Q: What does the study of adsorption in HSE06+D4 (starting from r2SCAN's structures) give for the wurtzite manganese telluride(10-10) surface (No. 186) (slab: large)?
A: The ΔE_ads(CO) at the HSE06-D4 level is -0.02 eV.

Task: estimate the the study of adsorption in HSE06+D4 (starting from r2SCAN's structures) result for the (001) surface of TmMoO4Cl (C2/m).
Answer: ΔE_ads(CO) at the HSE06-D4 level -0.51 eV, ΔE_ads(H2O) at the HSE06-D4 level -0.95 eV and HSE06+D4 adsorption energy difference (CO minus H2O) 0.44 eV

Q: What does the study of adsorption in HSE06+D4 (starting from r2SCAN's structures) give for the orthorhombic lutetium(III) telluride(001) surface (No. 70)?
A: The ΔE_ads(CO) at the HSE06-D4 level is -0.69 eV.

Q: What does the study of adsorption in HSE06+D4 (starting from r2SCAN+rVV10's structures) give for the (11-20) surface of ZnTe (P63mc) (slab: large)?
A: The ΔE_ads(CO) at the HSE06-D4 level is -0.36 eV.

Task: estimate the the study of adsorption in HSE06+D4 (starting from r2SCAN+rVV10's structures) result for the (11-23) surface of ReBr3 (R-3m).
Answer: ΔE_ads(CO) at the HSE06-D4 level -0.34 eV

Task: estimate the the study of adsorption in HSE06+D4 (starting from r2SCAN+rVV10's structures) result for the orthorhombic cobalt antimony sulfide(010) surface (No. 29) (slab: large).
Answer: ΔE_ads(CO) at the HSE06-D4 level -1.70 eV

Q: What does the study of adsorption in HSE06+D4 (starting from r2SCAN+rVV10's structures) give for the zinc-blende beryllium telluride(110) surface (slab: large)?
A: The ΔE_ads(CO) at the HSE06-D4 level is -0.90 eV.

Task: estimate the the study of adsorption in HSE06+D4 (starting from r2SCAN+rVV10's structures) result for the orthorhombic silver molybdate(001) surface (No. 58).
Answer: ΔE_ads(CO) at the HSE06-D4 level -0.53 eV